First-principles data

Zn [#194], (112̄0) surface, 15.7 Å thick slab, stepped cut, 4.52 × 9.84 Å surface cell; DFT (r2SCAN) (remark: may depend on the slab's thickness); WF: 4.17 eV [experiment: Zn (hcp, P63/mmc): work function = 4.24 eV (polycrystal)]
molybdenum carbide (Mo₂C) [#60], (010) surface, ζ-Fe2N-type structure, axes a < c < b, 18.2 Å slab, relaxed in the 1×1 cell, cut between atomic planes 1.54 Å apart, with Mo and C outermost on both sides; DFT (r2SCAN) (remark: r2SCAN probably overstates the clean faces' magnetism); WF: 4.12 eV [experiment: Mo2C (phase not stated): work function = 4.74 eV]
Rh [#225], cleavage fracture along a (111) sheet of F_i defects, 1 F per 4 primitive in-plane unit cells (planar density 4.0 × 10¹⁴ cm⁻²), electrically neutral cell, cleaved between layers initially 2.19 Å apart, F on the relaxed fracture surface; DFT (r2SCAN) (remark: r2SCAN probably overstates the clean faces' magnetism); WF (of the face with F): 5.87 eV
titanium nitride (TiN) [#225], (243) surface, stepped N-terminated (111), no reconstruction, most stable PBEsol step termination at mid-range μ, minimum coordination 3 on N, ΔN_N = −1 per period vs. bulk and terraces; LDA on rescaled PBEsol geometries (remark: not checked against measurements); WF: 5.37 eV [experiment: TiN (Fm-3m): work function = 4.6 eV]